Simulation summary

[rVV10] Td-tungsten diselenide: energy relative to the trigonal prismatic (2H) structure = 76.17 meV/atom